Simulation summary

polar orthorhombic hafnia in #29, ($\mathrm{Ti_{Hf}}$–$\mathrm{V_{O}}$) defect complex, charge -1, spin 1/2, on the O site with 4 Hf at a mean 2.18 Å, about C1 symmetry, nucleus: O with 1 Ti at 1.99 Å and 2 Hf at 2.06 to 2.10 Å, 1.99 Å from the atom with the most spin by DD-PBE0 on HSE06 geometries (remark: the electron may be partly the host's own) => ¹⁷O A$_{iso}$ 4.30 MHz, ¹⁷O dipolar hyperfine coupling T (A∥ = a$_{iso}$ + 2T) -0.87 MHz, ¹⁷O quadrupolar coupling constant C$_{Q}$ 1.61 MHz, Voronoi spin population of the atom -0.001 electrons
H interstitial in an amorphous Sn-Zn mixed oxide (Sn:Zn = 1:1 by moles of metal), averaged over samples by HSE06 (remark: a learned potential made the glass; not checked against measurements; the RPA puts such levels lower in energy; some of its traps are shallow in r2SCAN, and may ionise in a larger cell) => E$_{CBM}$ − ε(+1/-1), each charge state in its own ground-state site -0.59 eV
H$_{3}$PO$_{4}$-mediated Si–O bond scission in the SiO$_{2}$ model cluster Si(OH)$_{3}$-OSiF$_{3}$ in water, plus 3 explicit H2O, etchant conc. 1 M, proceeding associatively by LC-ωPBE-D3(BJ)/SMD//B3LYP-D4 (remark: this method missed its lab check) => Gibbs energy of the addition intermediate at 25 °C measured from the isolated reactants 26.4 kJ/mol
boron-doped amorphous silica (4 B per 15 Si, Si$_{30}$B$_{8}$O$_{72}$ supercell), reaction Si-O + HCl → Si-Cl + H-O of one molecule with one Si-O bond, for cleavage of one 1.63 Å bond chosen for its low final-state energy, with attack on Si bound to 4 O and the leaving-group O joining 1 B and 1 Si at 137° by r2SCAN+rVV10 (remark: the glass is a bond-switching model) => zero-point energy correction to the pre-reaction complex energy (relative to the free gas and the empty glass) 0.07 eV, ZPE-corrected minus uncorrected reaction energy (both measured from the free gas and the empty glass) 0.17 eV
wurtzite AlN in P63mc, Hf on Al's site next to Zr on Al's site, charge +1, spin 1/2, about C1 symmetry, nucleus: N with 2 Al at 1.85 to 1.87 Å, 1 Hf at 2.04 Å and 1 Zr at 2.08 Å, 2.08 Å from the atom with the most spin by PBEsol on HSE06 geometries => isotropic ¹⁴N hfcc -0.57 MHz, dipolar hyperfine coupling T of ¹⁴N (A∥ = A$_{iso}$ + 2T) 2.31 MHz, quadrupolar coupling constant C$_{Q}$ for nitrogen-14 0.86 MHz, Voronoi spin population of the atom 0.071 electrons
reaction Me-amd* → CH3NC(CH2)NCH3* + H* on Al/Cu-terminated θ-CuAl2(101), Me-amd: N,N'-dimethylacetamidinate by rev-vdW-DF2 (remark: not checked against measurements) => Δ$_{r}$E for separately adsorbed species 0.53 eV
solid Pt(C11H21N2)(allyl) (C11H21N2 has SMILES CC(=CC(C)=NC(C)C)[N-]C(C)C), molecular crystal, P21/c symmetry, primitive-cell Z = 4, hypothetical structure with the Pd analogue as template by PBE0-D4//rev-vdW-DF2 (remark: the same calculation in rev-vdW-DF2 missed its lab check on differences between like compounds) => sublimation energy at 0 K without ZPE 105.7 kJ/mol, ΔH$_{subl}$ at 298 K (est., static energy less 2RT) 100.8 kJ/mol, D4 dispersion correction to the static sublimation energy 119.4 kJ/mol
4H-silicon carbide in #186, $\mathrm{S_{C}}$ center, 4H polytype, charge +1, spin 1/2, on the hexagonal site of C, about Cs symmetry, nucleus: C with 4 Si at 1.84 to 1.89 Å, 1.84 Å from the atom with the most spin by DD-PBE0 on HSE06 geometries => carbon-13 contact hyperfine coupling 35.0 MHz, axial component b of the carbon-13 hyperfine tensor (A∥ = a + 2b) 0.75 MHz, Voronoi spin population of the atom 0.027 electrons
C in Fd-3m, cleavage on the (311) plane, cut between atomic planes 0.80 Å apart by r2SCAN+rVV10 on r2SCAN geometries (remark: not checked against measurements) => relaxed W$_{sep}$ (1×1 cell, total for the two surfaces) 13.52 J m⁻², unrelaxed work of separation (both surfaces combined) 16.38 J m⁻², σ$_{max}$ of the rigid traction–separation curve (estimated at the r²SCAN peak position) 190.0 GPa
non-crystalline Ga-Zn oxide of metal composition Ga:Zn = 2:1, O atom (bonded to 2 Ga and 2 Zn; 2.85 Å from the defect) at an O vacancy (charge 0; the missing O was bonded to 2 Ga and 1 Zn; nearest metals Ga at 1.5 Å, Ga at 1.6 Å, Zn at 2.4 Å, Zn at 3.1 Å and Ga at 3.2 Å) by r2SCAN (remark: such values missed their lab check; a learned potential made the glass) => C_Q (e²qQ/h) of ¹⁷O -2.87 MHz, η (EFG) 0.81
MoP in P-6m2, free-standing 0.65 nm thick (11-20) film, 4 atomic layers, with 5.6 Cl atoms/nm² adsorbed in an ordered layer on the top face by r2SCAN (remark: this method missed its lab check on elements' work functions; magnetic here, unlike the bulk, perhaps spuriously) => average work function of the top and bottom surfaces 4.78 eV
adsorbate-free RuAl(110), ordered monolayer of the amine C18H39N (R-NH2 → RNH2*, R = octadecyl), molecular coverage 3.99 nm⁻², 1 per periodic cell by optB88-vdW on rev-vdW-DF2 geometries (remark: not checked against measurements; r2SCAN+rVV10's magnetism here may be an artefact; noisy by about 0.05 eV) => work function of the bare surface 4.92 eV